Crystal	Case	Functional	Remark	Harmonic frequency ω [1/cm]
low-cristobalite SiO2(101) (single-silanol coverage: 4.9 nm⁻²)	band of the torsion of OH bonded to Hf (one mode per cell) at the reacting site after the step O-HfCl(OH)2* + H2O → O-Hf(OH)3* + HCl (earlier: HfCl4 binds at O-H and loses Cl as HCl, then H2O replaces the grafted group's Cl with OH, releasing HCl (twice)), 1.6 nm² cell	rev-vdW-DF2	such values missed their lab check in r2SCAN+rVV10; the product may have lower forms; less sure, as it couples to atoms that were held	439